compound	space group	system	theory	calculated energy band gap [eV]
La4In2O	I4/mmm, tetragonal	(100) surface, 7.3 Å thick	r2SCAN+D3(BJ)	0.00
PdAgZn2	P4/mmm, tetragonal	-	HSE	0.00